compound, system, functional, remark, result
HF-modified Si(100) (6.8 HF nm⁻² added to the bare p(2×2) buckled-dimer surface), "recoil ejection of F from the surface, topmost F, bonded to 1 surface Si atom, initial velocity along the outward normal, 1.18 nm² supercell, T = 0 K", HSE06 on r²SCAN geometries, the same calculation in r2SCAN missed its lab check on differences between elements' cohesive energies, rigid dissociation energy for loss of neutral F (no atoms relaxed) 6.59 eV
slab of Si₀.₅Ge₀.₅(100)-(2×1) with each dimer atom capped by a single H and HF subsequently added at an areal density of 1.6 nm⁻², "recoil ejection of F from the surface, PKA: F with 1 F–Si bond to the surface, depth from topmost atom: 0.23 Å, direction: outward normal, cell: 1.22 nm², temperature: 0 K", HSE06 on r²SCAN geometries, not checked against measurements, rigid dissociation energy for loss of neutral F (no atoms relaxed) 6.16 eV
α-cristobalite SiO2(101) with 4.9 single silanols per nm², "recoil ejection of O from the surface, kick along the outward normal to the O atom, which has 2 O-Si bonds to the surface and lies 1.50 Å below the highest atom, 1.63 nm² cell at 0 K", PBEsol on r²SCAN geometries, not checked against measurements, rigid dissociation energy for loss of neutral O (no atoms relaxed) 9.72 eV
rearranged form of bare β-Si3N4(0001), "recoil ejection of N from the surface, N recoil perpendicular to and away from the surface, site 0.46 Å below the outermost atom, 3 N–Si surface bonds, cell area 1.50 nm², 0 K", HSE06 on r²SCAN geometries, not checked against measurements, rigid dissociation energy for loss of neutral N (no atoms relaxed) 9.46 eV
bare monoclinic HfO2(-111), "recoil ejection of O from the surface, kick along the outward normal to the O atom, which has 2 O-Hf bonds to the surface and is outermost, 1.31 nm² cell at 0 K", RPBE on r²SCAN geometries, not checked against measurements, rigid dissociation energy for loss of neutral O (no atoms relaxed) 9.26 eV
"Cu(100), with half a layer of Cl in fourfold hollows (c(2×2))", "recoil ejection of Cl from the surface, outermost Cl atom with 4 Cl-Cu bonds to the surface, recoil along the outward surface normal, 1.01 nm² cell, 0 K", r²SCAN, this method missed its lab check on differences between elements' cohesive energies, rigid dissociation energy for loss of neutral Cl (no atoms relaxed) 3.43 eV
"initially bare TiN(100), then modified (N replaced by 2 O: 1.4 per nm²)", "recoil ejection of TiO from the surface, kick along the outward normal to the group TiO as a whole, which has 4 Ti-N and 1 Ti-O bonds to the surface and whose Ti lies 1.65 Å below the highest atom, 0.71 nm² cell at 0 K", PBEsol on r²SCAN geometries, not checked against measurements, "unrelaxed binding energy of TiO (cost of removal as a neutral unit, all atoms fixed) 7.84 eV"
"monolayer of MoS2, then modified (S replaced by O: 2.9 per nm²)", "recoil ejection of MoO from the surface, kick along the outward normal to the group MoO as a whole with ligands that it shared with its neighbours, which has 4 Mo-S, 1 Mo-O and 2 O-Mo bonds to the surface and whose Mo lies 1.66 Å below the highest atom, 1.40 nm² cell at 0 K", r²SCAN+rVV10 on r²SCAN geometries, not checked against measurements, "unrelaxed binding energy of MoO (cost of removal as a neutral unit, all atoms fixed) 15.82 eV"